DFT results

Q: What does harmonic transition-state theory on r²SCAN+rVV10//rev-vdW-DF2 give for the splitting of surface-bound CH₃CCH into surface-bound CH₃CC and one hydrogen adatom on the (001) face of beta-Mo₂N terminated by molybdenum and nitrogen (remark: the same calculation in rev-vdW-DF2 missed its lab check on barriers)?
A: The log10 of the forward rate coefficient in s⁻¹ at 200 °C is 9.5, the log10 of the forward rate coefficient in s⁻¹ at 300 °C is 10.3, the log10 of the forward rate coefficient in s⁻¹ at 400 °C is 10.8, the base-10 logarithm of the per-site reverse rate constant in s⁻¹ at 300 °C and unit coverages is 8.3 and the base-10 logarithm of the reactive sticking coefficient at 300 °C is 0.0.

Q: What does one-shot HSE06 on r²SCAN+rVV10 orbitals and geometries give for a free-standing (100) film of 8 cation layers cut from tetragonal (P42/nmc) ZrO2 (indexed on a 3.6 × 3.6 × 5.2 Å cell, with 1 × (O replaced by 2 Cl) on each face per 37 Å² cell) (remark: not checked against measurements; the k-mesh can miss a band edge)?
A: The electron affinity from the bulk CBM, averaged over both surfaces is 3.93 eV.

Q: What does scalar-relativistic ωB97M-V give for an isolated pair of neutral Cl and Ti atoms (lowest electronic state found, relative to the separate atoms) (remark: not checked against measurements)?
A: The pair interaction energy at an interatomic distance of 0.2 Å is 7291.2 eV, the pair interaction energy at an interatomic distance of 0.25 Å is 4691.9 eV, the pair interaction energy at an interatomic distance of 0.3 Å is 3111.2 eV, the pair interaction energy at an interatomic distance of 0.35 Å is 2122.9 eV, the pair interaction energy at an interatomic distance of 0.4 Å is 1504.1 eV and the pair interaction energy at an interatomic distance of 0.45 Å is 1100.4 eV.

Task: estimate the LAK on r²SCAN geometries result for a Ga atom (neighbours O at 1.83, 1.87, 1.87 and 1.92 Å; nearest metal In at 2.94 Å; 2.84 Å from the defect) at an O vacancy holding two H (charge +1; as two H on metals; the missing O was bonded to 1 In, 1 Ga and 1 Zn; nearest metals Zn at 1.7 Å, Ga at 2.0 Å, In at 2.3 Å, Ga at 2.8 Å and Zn at 3.6 Å) in amorphous InGaZnO_x (In/Ga/Zn molar ratio 2/1/1) (remark: a learned potential made the glass; the structure isn't a minimum in HSE06; the isotropic part lacks core polarization; this form is never the stable one in HSE06).
Answer: A_iso(⁶⁹Ga) -36.2 MHz, ⁶⁹Ga hyperfine tensor principal component with the smallest absolute value -35.6 MHz, ⁶⁹Ga HFC tensor principal value of intermediate magnitude -36.4 MHz and largest-magnitude principal value of the ⁶⁹Ga hyperfine tensor -36.7 MHz

Q: What does ωB97M-V/SMD//B3LYP-D4 give for the aqueous cleavage of the Si-C bond of Si(OH)3-C≡CH (a cluster model of a low-k film, as made or after a plasma) by F⁻ (3 extra explicit H2O, [etchant] = 1 M, associative pathway) (remark: this method missed its lab check)?
A: The electronic energy of the product complex relative to the isolated reactants is -94.9 kJ mol⁻¹.

Task: estimate the harmonic transition-state theory on optB88-vdW//rev-vdW-DF2 result for the reaction Ni(tmeda)* → Ni* + tmeda* on Ni/Si-terminated NiSi(111) (tmeda: tetramethylethylenediamine) (remark: the same calculation in rev-vdW-DF2 missed its lab check on barriers).
Answer: log10 of the forward rate coefficient in s⁻¹ at 200 °C 5.1, log10 of the forward rate coefficient in s⁻¹ at 300 °C 6.7, log10 of the forward rate coefficient in s⁻¹ at 400 °C 7.9 and base-10 logarithm of the per-site reverse rate constant in s⁻¹ at 300 °C and unit coverages 10.4

Task: estimate the r²SCAN+rVV10 result for the reaction Si-N + NH3 → Si-NH2 + H-N of one molecule with one Si-N bond in hydrogenated amorphous silicon carbon nitride (SiCN:H) with 39 at.% H (model composition Si₃₆N₂₂C₂₈H₅₄) (at one 1.72 Å bond picked as typical, with the attacked Si bonded to 3 N and 1 C, and the leaving N to 1 H and 2 Si at angles of 118° and 128° to the bond, before the molecule comes) (remark: the glass is a bond-switching model).
Answer: atoms-in-molecules (AIM) charge on the Si undergoing attack 3.05 e and Bader charge on the leaving N atom -1.97 e

Q: What does r²SCAN-D4//ωB97X-D3(BJ) give for gaseous IrBr(CO) (name: bromo(carbonyl)iridium) (remark: the singlet is spin-contaminated, so the true gap is probably about twice this)?
A: The relative electronic energy of the singlet (triplet = 0) is 0.24 eV.

Q: What does scalar-relativistic r²SCAN give for an isolated neutral Au–Pb atom pair (lowest electronic state found, classical scattering, repulsive part of the potential, Pb projectile on a stationary Au target, lab-frame energy) (remark: not checked against measurements)?
A: The nuclear stopping cross section per target atom at a projectile energy of 205 eV is 636 eV Å², the nuclear stopping cross section per target atom at a projectile energy of 616 eV is 1280 eV Å², the nuclear stopping cross section per target atom at a projectile energy of 2052 eV is 2510 eV Å² and the nuclear stopping cross section per target atom at a projectile energy of 6156 eV is 4340 eV Å².

Task: estimate the LDA result for Ca+W co-substituted ZrO₂ with the tetragonal P42/nmc structure (cation-site fractions: 6.25% Ca, 6.25% W) (stress-free, Zr₂₈Ca₂W₂O₆₄ SQS supercell, one configuration) (remark: the same calculation in r2SCAN+rVV10 missed its lab check).
Answer: direction-averaged clamped-strain static permittivity 36.1, smallest principal static relative permittivity, strain-clamped 27.3, intermediate principal component of the static permittivity tensor (clamped) 35.8 and maximum principal static dielectric constant, strain-clamped 45.1

Q: What does r²SCAN-D4//ωB97X-D3(BJ) give for the gas-phase dissociative ionization e⁻ + GaMe2(OCH2CF3) → GaMe2⁺ + OCH2CF3 + 2 e⁻ (remark: not checked against measurements)?
A: The reaction threshold energy from thermochemistry at 0 K is 10.11 eV.

Task: estimate the transition-state theory on optB88-vdW//r²SCAN+rVV10 result for the reaction Mo(MeCp)(CO)2(NO) → Mo(MeCp)(CO)(NO)* + CO (Mo(MeCp)(CO)2(NO) = dicarbonyl(methylcyclopentadienyl)(nitrosyl)molybdenum) at a full inhibitor layer of bis(dimethylamino)dimethylsilane (bound by SiMe2(NMe2)2 + H* → SiC4H12N* + C2H7N; 1.8 per nm²) on amorphous Al2O3 with 7.2 OH per nm² (1.11 nm² cell, gas at 10 Pa) (remark: not checked against measurements; an unconfirmed saddle; one patch of a glass that a learned potential made; the slab has a lower form; with estimated vibrations).
Answer: log10 of the site-normalised net rate (s⁻¹) at 150 °C, parallel reactions not considered -18.0, log10 of the site-normalised net rate (s⁻¹) at 250 °C, parallel reactions not considered -15.0 and log10 of the site-normalised net rate (s⁻¹) at 350 °C, parallel reactions not considered -13.0